Calculated properties

When a Zn atom (neighbours O at 1.93, 1.98, 2.09 and 2.17 Å; nearest metal In at 3.07 Å; 3.97 Å from the defect) at an O vacancy (charge +1; the missing O was bonded to 2 In, 1 Ga and 1 Zn; nearest metals Zn at 1.8 Å, In at 2.0 Å, Ga at 2.1 Å, In at 3.1 Å and Ga at 3.6 Å) in a-InGaZnO$_{4}$ obtained at a quenching rate of 3 K ps⁻¹ is calculated with LAK on r²SCAN geometries (remark: not checked against measurements; a learned potential made the glass; it may ionize in a larger cell; the isotropic part lacks core polarization; this form is never the stable one in HSE06), the Fermi contact term a$_{iso}$ for ⁶⁷Zn is 26.9 MHz, the ⁶⁷Zn HFC tensor principal value of least magnitude is 26.2 MHz, the ⁶⁷Zn hyperfine coupling A$_{yy}$ (intermediate-magnitude principal value) is 26.4 MHz and the ⁶⁷Zn hyperfine principal value (largest in magnitude) is 28.1 MHz.